Simulation summary

Formula	Space group	System	Functional	Remark	Substitution energy [eV]
GeSi3O8	Immm	Ga substituting for Si (site 1 of 2), 1 in 9	PBEsol	-	4.38
Cd$_{8}$S$_{5}$Se$_{3}$	P3m1	substitutional iodine on the sulfur site (site 3 of 5), 1 out of 15	SevenNet-0+D3(BJ) (machine-learned potential)	-	0.04
Al$_{4}$Se$_{3}$S	P3m1	substitutional tin on the aluminum site (site 3 of 4), 1 out of 16	optB88-vdW	doubtful: it includes the strain energy of another functional's geometry	1.90
BeTeO4	I-4	In substituting for Be, 1 in 5	PBEsol	-	3.24
TaNb$_{3}$P$_{4}$	C2	substitutional lead on the phosphorus site (site 3 of 3), 1 out of 16	revPBE	doubtful: it includes the strain energy of another functional's geometry	4.65
Ta2CN	Pmma	H substituting for N, 1 in 8	RPBE	doubtful: it includes the strain energy of another functional's geometry	2.94
Mg3Zn2CdO6	P31m	Cu substituting for Zn, 1 in 6	vdW-DF-C09	doubtful: it includes the strain energy of another functional's geometry	2.90
InAlSb$_{2}$	P$\bar{4}$m2	substitutional tin on the antimony site, 1 out of 16	r²SCAN	-	1.05
Na$_{3}$AgIn$_{2}$	Fd$\bar{3}$m	substitutional gold on the silver site, 1 out of 4	optB88-vdW	doubtful: it includes the strain energy of another functional's geometry	-0.56
ZrVS$_{4}$	P$\bar{6}$m2	substitutional chlorine on the sulfur site (next to 3 Zr), (0001)-oriented, in-plane biaxial strain of +1%, 1 of 16 sites doped	LDA	doubtful: it includes the strain energy of another functional's geometry	-1.07
In2GaN3	P63mc	S substituting for N (next to 1 Ga and 3 In), 1 in 18	MACE-MPA-0+D3(BJ) (machine-learned potential)	-	0.50
SnZnSeTe	P3m1	Cu substituting for Sn (3-fold site), 1 in 8	PET-OMat-S (machine-learned potential)	doubtful: it includes the strain energy of another functional's geometry	0.99
paraelectric antimony sulfide iodide	-	substitutional tin on the antimony site, 1 out of 8	LDA	doubtful: it includes the strain energy of another functional's geometry	0.25
Mg$_{4}$SSe$_{3}$	Pm	substitutional arsenic on the sulfur site, 1 out of 4	SevenNet-l3i5 (machine-learned potential)	-	2.25
cubic indium(III) nitride	-	substitutional oxygen on the nitrogen site, 1 out of 16	PBE	-	-2.73
calcium zirconium sulfide	Pnma	substitutional arsenic on the sulfur site (next to 2 Zr), 1 out of 24	r²SCAN	doubtful: it includes the strain energy of another functional's geometry	2.71
InAlPSb	R3m	Si substituting for P, 1 in 7	TPSS	doubtful: it includes the strain energy of another functional's geometry	1.62
Ba3P	P-31m	K substituting for Ba, 1 in 18	r²SCAN	-	0.55
CdGa2GeN4	I-4	Hg substituting for Cd, under +1.5% of biaxial strain in the (001) plane, 1 in 4	r²SCAN	doubtful: it includes the strain energy of another functional's geometry	1.53
BiSb$_{3}$SeTe$_{5}$	Cm	substitutional sulfur on the selenium site, 1 out of 4	PET-MAD-S 1.6+D3(BJ) (machine-learned potential)	-	0.03
Al$_{2}$TaNbN$_{4}$O$_{2}$	P1	substitutional carbon on the nitrogen site (site 3 of 4), 1 out of 12	MACE-MPA-0 (machine-learned potential)	-	2.71
ZrTi2N3	P-3m1	Hf substituting for Zr, 1 in 4	PW91	doubtful: it includes the strain energy of another functional's geometry	0.02
C15 YFe$_{2}$	Fd$\bar{3}$m	substitutional lutetium on the yttrium site, 1 out of 8	PET-OMat-S (machine-learned potential)	-	-0.37
Chevrel-phase lanthanum molybdenum sulfide	-	substitutional bromine on the sulfur site (4-fold site), 1 out of 16	PBE	-	0.71